Computed values

Crystal & Symmetry & Method & Result \\
\hline
LuCd$_{2}$ & P6/mmm & DFT-PBEsol & electron-phonon-coupling-weighted log-average phonon energy 8.6 meV; London magnetic penetration depth of the defect-free crystal 39 nm; ξ$_{0}$ (clean limit) 3460 nm; λ⟨ω²⟩ 40 meV² \\
BaPdP & P2$_{1}$3 & DFT-PBEsol & electron-phonon-coupling-weighted log-average phonon energy 15.8 meV; λ⟨ω²⟩ 118 meV² \\
CoPdBe$_{2}$ & P4/mmm & DFT-PBEsol & electron-phonon-coupling-weighted log-average phonon energy 28.2 meV; λ⟨ω²⟩ 191 meV² \\
ScZrCo$_{4}$Si$_{4}$ & P4/mmm & DFT-PBEsol & electron-phonon-coupling-weighted log-average phonon energy 25.6 meV; λ⟨ω²⟩ 203 meV² \\
RaIrSb & P2$_{1}$3 & DFT-PBEsol & electron-phonon-coupling-weighted log-average phonon energy 9.2 meV; λ⟨ω²⟩ 29 meV² \\